First-principles data

r2SCAN gives Tl₃₂BiO₃(PO₄)(P₂O₇)₇ (P3m1) an E_form of -1.7 eV/atom.
r2SCAN+rVV10 predicts that BaBi₂Se₄ (R-3m) has a volume of 31 Å³ per atom.
HSE06 predicts that Ti₃SnO₈ (C2/m) has a volume of 13 Å³ per atom.
r2SCAN gives Co₂Ir₃Zn₃ (P-6m2) a magnetization M of 0.7 μB per atom.
revTPSS predicts that Ac₃InO (Pm-3m) has an E_form of -1.3 eV/atom.
r2SCAN gives the (10-11) surface of LiMgNiZn3 (R3m) (remark: on the NiZn2 side of (10−11), nearest to Ni) a r2SCAN E_act for surface dissociation of H₂ (gas-phase initial state) of 0.04 eV.
r2SCAN predicts that In₂Al₄O₉ (P-3c1) has a density ρ of 5.42 g/cc, an energy relative to the most stable decomposition products of 79 meV/atom and an E_coh per atom of 5.73 eV/atom.
PBEsol gives Zr₄N₅H (Cm) a density ρ of 6.22 g/cc, an energy relative to the most stable decomposition products of 55 meV/atom and a D(EF) of 0.25 per eV per atom.
DD-RSH-CAM gives LiMgAlO₃ (P3₁12) a calculated energy by which the lowest direct gap exceeds the band gap with the DD-RSH-CAM functional of 0.00 eV.
r2SCAN gives Hf₂N₂Se (P-3m1) a calculated E_gap of 0.9 eV.
r2SCAN gives NaSrBO₃ (P2₁/c) a hydrogenic donor binding energy of 159.14 meV, an effective Bohr radius of a hydrogenic donor of 5.4 Å and a static relative permittivity εr screening a point charge of 9.1.
r2SCAN+rVV10 gives the Ag₂PbBeS₄(110) surface (I-4) an E_surf of 0.6 J/m^2.